DFT-PBEsol gives the (10-11) surface of Ti3Nb2Al2 in R-3m (7.6 Å film) a surface energy of 2.3 J/m².
DFT-r2SCAN predicts that a neutral Pd vacancy in a sheet of PdCl2 (36-atom cell) has a calculated widest gap near the Fermi level of 0.484 eV and a calculated gap between filled and empty levels of 0.484 eV.
DFT-HSE06 predicts that monoclinic Ba₂ThCu₂Se₅(010) surface in C2/m (6.3 Å slab) has a calculated band gap of 1.1 eV.
DFT-PBEsol predicts that Pt5NiGe4 in Amm2 has a formation energy of -0.4 eV per atom.
DFT-r2SCAN gives the point defect As_Sn in orthorhombic Ag₂La₄HgSn in Pmmm (site fraction 1/4) a substitution energy of -1.1 eV.
PET-OMat-S (machine-learned potential) gives tetragonal YCo₂Ge₂ in I4/mmm a formation energy of -0.6 eV per atom.
DFT-PBEsol predicts that SnGeSc4Te8 in C222 (remark: doubtful: it relaxed to a cell whose proportions differ from the given one's by over 8%) has a volume of 29 Å³ per atom.
MS-PBEl predicts that cubic ScZr₃O in Pm3̄m has a calculated band gap of 0.0 eV.
DFT-r2SCAN gives a neutral N vacancy in Ti2PdN in P63/mmc (32-atom cell) a mean outward shift of the defect site's first shell of neighbours of 0.053 Å and a largest shift of a host atom of 0.053 Å.
EAM (force field) gives Zr3FeCu in C2/m (remark: doubtful: it relaxed to a cell whose proportions differ from the given one's by over 8%; without LO-TO splitting) a highest zone-center phonon frequency of 304 cm⁻¹.
DFT (LDA) gives the point defect V_Al⁰ (13-fold site) in cubic Ti₆Ru₇Al₁₆ in Fm3̄m (29-atom supercell) a density of states within about 0.4 eV of the Fermi level of 0.648 states/eV per atom.
DFT (LDA) gives Ge substituting for Si (5-fold site) in La2VIr4Si3 in P-4m2 (1 in 9) (remark: doubtful) a net spin moment of the cell of 0.012 μB.
r2SCAN+rVV10 predicts that tetragonal Ti₄Mo in I4/m has a formation energy of 0.0 eV per atom.
r2SCAN+SOC predicts that the point defect V_Pt⁰ (site 3 of 3) in tetragonal Y₂Pt₄InGa₃ in P4̄m2 (30-atom supercell) has a density of states within about 0.4 eV of the Fermi level of 0.452 states/eV per atom.
MS1 predicts that monoclinic Ga₂SSeTe(010) surface in Cm (9.7 Å slab) (remark: doubtful: it includes the strain energy of another functional's geometry) has a surface energy of 0.3 J/m².
DFT-r2SCAN gives tetragonal SrAgIn₂Sn in I4mm a density of states within about 0.4 eV of the Fermi level of 0.231 states/eV per atom.